Calculated properties

At the r2SCAN level, TaNbO4 (space group Pmmm) (+1% uniaxial strain along [010], other dimensions held) shows a mean NN distance of 2.014 angstrom, a smallest first-neighbour distance of niobium of 2.014 angstrom and a distance from niobium to the furthest atom in its first coordination sphere of 2.098 angstrom.
According to PBEsol, a two-dimensional structure of Ge2SSe (with the lattice vectors of Sn2SSe) has a mean NN distance of 2.422 angstrom, a geometric thickness (center to center of the outermost atoms) of 2.439 angstrom and a mean first-shell distance at the Ge site of 2.734 angstrom.